Calculated properties

According to r2SCAN, orthorhombic Al2Mo3O12 has a magnetic moment per atom of 0.00 μ_B/atom.
At the r2SCAN level, BaMg2WN4 (barium magnesium tungsten nitride) (space group #121) shows a magnetic moment per atom of 0.00 μ_B/atom.
At the optB86b-vdW level, AuPbBi intermetallic (space group #129) shows a magnetic moment per atom of 0.00 μ_B/atom.
According to r2SCAN, CdZnSbAs (space group #19) has a magnetic moment per atom of 0.00 μ_B/atom.
According to HSE06, Zn4BeS5 (space group I-4m2) has a magnetic moment per atom of 0.00 μ_B/atom.
At the r2SCAN level, ScHf2ZrOs4 intermetallic (space group #139) shows a magnetic moment per atom of 0.00 μ_B/atom.
At the r2SCAN level, HgGeF6 (space group #2) shows a magnetic moment per atom of 0.00 μ_B/atom.
At the r2SCANh level, Li5Nb5WO18 (lithium niobium tungsten oxide) (space group #1) shows a magnetic moment per atom of 0.00 μ_B/atom.
At the r2SCAN+rVV10 level, AlTa2O6 (aluminum tantalum oxide) (space group #136) shows a magnetic moment per atom of 0.00 μ_B/atom.
At the r2SCAN level, MgZnBr4 (space group I41cd) shows a magnetic moment per atom of 0.00 μ_B/atom.
According to r2SCAN+rVV10, Ga9As8N (space group P1) has a magnetic moment per atom of 0.00 μ_B/atom.
At the r2SCAN+rVV10 level, Na8(NO3)6(O2) (space group #148) shows a magnetic moment per atom of 0.00 μ_B/atom.
According to r2SCAN, Sr2CaNb4O8Te (space group P21/m) has a magnetic moment per atom of 0.00 μ_B/atom.
According to r2SCAN, Fe2BeAs2 (iron beryllium arsenide) (space group #11) has a magnetic moment per atom of 0.00 μ_B/atom.
According to r2SCAN+rVV10, GeSe (space group #58) has a magnetic moment per atom of 0.00 μ_B/atom.
According to r2SCAN, Ba3MgNb2O9 (barium magnesium niobium oxide) (space group #164) has a magnetic moment per atom of 0.00 μ_B/atom.
At the r2SCAN+U+rVV10 level, Ni2MnCl6 (nickel manganese chloride) (space group #164) (remark: the magnetic order is undecided) shows a magnetic moment per atom of 0.00 μ_B/atom.
According to r2SCAN, ZnAl2SnSb4 (space group P-42m) has a magnetic moment per atom of 0.00 μ_B/atom.
According to r2SCAN, Hg2MnTe3 (mercury manganese telluride) (space group #44) has a magnetic moment per atom of 0.00 μ_B/atom.
According to r2SCAN+rVV10, Ba6Y17InO32 (barium yttrium indium oxide) (space group #6) has a magnetic moment per atom of 0.00 μ_B/atom.
According to HSE06, GeBr2 (space group #136) has a magnetic moment per atom of 0.00 μ_B/atom.
At the r2SCAN+rVV10 level, Ag2InGaTe4 (silver indium gallium telluride) (space group #82) shows a magnetic moment per atom of 0.00 μ_B/atom.
At the r2SCAN level, Ag3PbGe2Si2P6 (space group Fmm2) shows a magnetic moment per atom of 0.00 μ_B/atom.
According to r2SCAN+U, Cu2PtO3 (copper platinum oxide) (space group #66) has a magnetic moment per atom of 0.00 μ_B/atom.
At the r2SCAN+rVV10 level, Zn3Sn2P4Te (space group I-4m2) shows a magnetic moment per atom of 0.00 μ_B/atom.
According to r2SCAN, Al2SeO6 (space group #162) has a magnetic moment per atom of 0.00 μ_B/atom.
According to r2SCAN+rVV10, MgInBr3 (magnesium indium bromide) (space group #62) has a magnetic moment per atom of 0.00 μ_B/atom.
At the PBEsol level, MnIrP8 (manganese iridium phosphide) (space group #15) shows a magnetic moment per atom of 0.00 μ_B/atom.
At the HSE06 level, Li2Ga3N3H2 (space group #160) shows a magnetic moment per atom of 0.00 μ_B/atom.
According to r2SCAN, PdAs3 (palladium arsenide) (space group #204) has a magnetic moment per atom of 0.00 μ_B/atom.
At the r2SCAN level, Tl2InSbSe4 (space group #166) shows a magnetic moment per atom of 0.00 μ_B/atom.
According to r2SCAN, ScPdHg2 intermetallic (space group #225) has a magnetic moment per atom of 0.00 μ_B/atom.